Calculated properties

Y₄Rh₇Sn₆ (No. 229) by r²SCAN → mean Bader charge (Y) 1.74 e, mean Bader charge (Rh) -0.95 e, mean Bader charge (Sn) -0.05 e